Computed values

monoclinic Cd2ZnInGaAs2Se2S (Cm) by r2SCAN meta-GGA => shear elastic modulus 26 GPa, tensile modulus 67 GPa
tetragonal Mn3Si (I4/mmm) by r2SCAN meta-GGA => shear elastic modulus 101 GPa, tensile modulus 247 GPa
monoclinic KNaLiAs (P21/m) by r2SCAN meta-GGA => shear elastic modulus 8 GPa, tensile modulus 21 GPa
rhombohedral LiBi3Te2 (R-3m) by r2SCAN+rVV10 => shear elastic modulus 19 GPa, tensile modulus 47 GPa
Hf5N4 (I4/m) by r2SCAN meta-GGA => shear elastic modulus 130 GPa, tensile modulus 330 GPa
tetragonal V11ReSi4 (I-42m) by r2SCAN meta-GGA => shear elastic modulus 103 GPa, tensile modulus 268 GPa
cubic LaZrN2 (Fd-3m) by r2SCAN meta-GGA => shear elastic modulus 117 GPa, tensile modulus 292 GPa
CoIrSb6 (C2/m) by r2SCAN meta-GGA => shear elastic modulus 66 GPa, tensile modulus 163 GPa
rhombohedral Ti3VRu (R3m) by r2SCAN meta-GGA => shear elastic modulus 75 GPa, tensile modulus 193 GPa
WOs2Al3Ge2 (P4/mmm) by r2SCAN meta-GGA => shear elastic modulus 138 GPa, tensile modulus 341 GPa
monoclinic CuHg3O4 (C2/c) by r2SCAN+U => shear elastic modulus 24 GPa, tensile modulus 66 GPa
Nb3Ir4In2Sb3 (P-43m) by r2SCAN+rVV10 => shear elastic modulus 67 GPa, tensile modulus 180 GPa
RbVTeO6 (Ima2) by r2SCAN+U => shear elastic modulus 72 GPa, tensile modulus 175 GPa
monoclinic Te8S (C2) by r2SCAN meta-GGA => shear elastic modulus 9 GPa, tensile modulus 22 GPa
TaCr2 (Fd-3m) by DFT-LDA => shear elastic modulus 80 GPa, tensile modulus 220 GPa
NaCa3Nb4O12 (Pm) by r2SCAN meta-GGA => shear elastic modulus 89 GPa, tensile modulus 228 GPa
orthorhombic Mn2PdO6 (Pbcn) by r2SCAN+U => shear elastic modulus 127 GPa, tensile modulus 320 GPa
cubic Li3Pt4Al (Im-3m) by r2SCAN meta-GGA => shear elastic modulus 69 GPa, tensile modulus 180 GPa
monoclinic Na2Ti3O7 (P21/m) by r2SCAN+U => shear elastic modulus 46 GPa, tensile modulus 120 GPa
Sc2WN4 (Fd-3m) by r2SCAN meta-GGA => shear elastic modulus 113 GPa, tensile modulus 289 GPa
orthorhombic Cs2NiInO4 (Cmc21) by r2SCAN+U => shear elastic modulus 11 GPa, tensile modulus 30 GPa
monoclinic CaYNbVO6 (Pc) by r2SCAN+U => shear elastic modulus 83 GPa, tensile modulus 214 GPa
KHgSbTe3 (P21/c) by r2SCAN meta-GGA => shear elastic modulus 9 GPa, tensile modulus 22 GPa
tetragonal NaBa4Sc2B8O18ICl2 (P42nm) by r2SCAN meta-GGA => shear elastic modulus 26 GPa, tensile modulus 66 GPa
monoclinic Sm3VO7 (C2/m) by r2SCAN meta-GGA => shear elastic modulus 41.2 GPa, tensile modulus 108 GPa
hexagonal InSiPSe (P63mc) by r2SCAN+rVV10 => shear elastic modulus 20 GPa, tensile modulus 51 GPa
cubic Bi4Ti3O12 (I-43d) by DFT (PBEsol) => shear elastic modulus 30 GPa, tensile modulus 74 GPa
Nb2ON2F (Fmmm) by r2SCAN meta-GGA => shear elastic modulus 63 GPa, tensile modulus 167 GPa
HfTe (P-6m2) by DFT (PBEsol) => shear elastic modulus 64 GPa, tensile modulus 161 GPa
monoclinic NiHfSi2O7 (C2) by r2SCAN+U => shear elastic modulus 75 GPa, tensile modulus 196 GPa
tetragonal Ta8WOsSb2 (P4mm) by r2SCAN+rVV10 => shear elastic modulus 52 GPa, tensile modulus 134 GPa
rhombohedral Cu6SnTa6SiO22 (R-3) by r2SCAN+U => shear elastic modulus 59 GPa, tensile modulus 162 GPa